DFT results

At the r²SCAN level, the (1 1 0) surface of Sr₅Nb₅O₁₇ (Pnnm) (top layer O (out of NbO), then O, O (out of SrO₂), Nb₂O₃ (out of Nb₂O₄), Sr₂O (out of Sr₂O₂) and Nb₂O₄ and, on the other side, top layer O (out of Sr₂O₂), then O (out of Nb₂O₄), SrO (out of SrO₂), O, Sr, Nb, 3 O, Nb (out of NbO) and Sr₂O₂) shows a mean surface energy of 1.30 J/m² and a mean tensile surface stress averaged over directions of 1.0 N/m.
At the r²SCAN level, the (0 3 1) surface of orthorhombic Y₃Ge₅ (top layer a half-occupied layer of Ge, then Ge and Ge) shows a mean surface energy of 0.85 J/m² and a mean tensile surface stress averaged over directions of 1.3 N/m.